Calculated properties

Within DFT (PBEsol), the V(Au)^{×} defect (site 2 of 2) in InAu2Pd [I-4m2] (32-atom host supercell) is found to have a near-Fermi-level density of states (DOS, window half-width ≈ 0.4 eV) of 0.347 states/eV per atom.
Within MACE-MPA-0 (machine-learned potential), Bi2RhCa [P4/nmm] (remark: without LO-TO splitting) is found to have a highest phonon wavenumber at q = 0 (without LO–TO splitting) of 142 1/cm.
A free-standing 2D crystal of PtS2 [R-3m] (2-layer slab) was studied in HSE06+D3, where its calculated Eg (direct) equals 2.420 eV and its direction-averaged hole mass mh (harmonic mean) equals 0.973 m_0.
The (111) surface of ZrRb2Br6 [Fm-3m] (18.4 Å thin film) was studied in DFT (LDA) (remark: doubtful: it includes the strain energy of another functional's geometry), where its γ_surf equals 0.09 J/m2.
Within hybrid DFT (HSE06), the (110) surface of Ra2PbTeO6 [Fm-3m] (12.3 Å film) is found to have a calculated VBM–CBM gap of 2.97 eV.
InAg3 [Fmmm] was studied in TM (remark: doubtful), where its near-Fermi-level density of states (DOS, window half-width ≈ 0.4 eV) equals 0.329 states/eV per atom.
Within hybrid DFT (HSE06), ZnCuIrY3Mg3 [P3] is found to have a near-Fermi-level density of states (DOS, window half-width ≈ 0.4 eV) of 0.668 states/eV per atom.
Within vdW-DF2, Ti2VCN2 [I4mm] is found to have a near-Fermi-level density of states (DOS, window half-width ≈ 0.4 eV) of 0.571 states/eV per atom.